{"formula": "chromium tetraboride(110) surface", "sg": "Immm", "case": "9.7-Å-thick slab", "xc": "r²SCAN", "remark": "doubtful: it includes the strain energy of another functional's geometry", "specific surface energy [J m⁻²]": 2.45}
{"formula": "SnGe2SeTe2", "sg": "Cm", "xc": "PBE", "remark": "doubtful: the gap is so narrow that the bands may be inverted", "hole effective mass (harmonic mean over directions) [m_e]": 0.278}
{"formula": "SnSi2N4", "sg": "Pm", "xc": "PET-MAD-S 1.6 (machine-learned potential)", "volume per atom [Å³ per atom]": 12.1}
{"formula": "ZrAsBr", "sg": "P3m1", "case": "sheet, 1 layer", "xc": "MACE-MPA-0+D3(BJ) (machine-learned potential)", "energy of cleavage [J m⁻²]": 0.56}
{"formula": "Ga-Sn compound Ga3Sn", "case": "(010)-oriented film, approximately 8 Å thick, indexed in the unit cell of the ordered structure", "xc": "PBE", "remark": "doubtful", "density of states within about 0.2 eV of the Fermi energy [states/eV per atom]": 0.245}
{"formula": "CuPt-ordered InGaP2", "sg": "R3m", "xc": "PBEsol", "volume per atom [Å³ per atom]": 22.7}
{"formula": "SiGe3N4O2", "sg": "P1", "xc": "LDA", "E_f [eV per atom]": -1.10}
{"formula": "Mo4S3Te2Se3", "sg": "Pm", "xc": "rev-vdW-DF2", "average distance between Te and its 3 nearest neighbours [Å]": 2.718, "average distance between Se and its 3 nearest neighbours [Å]": 2.543}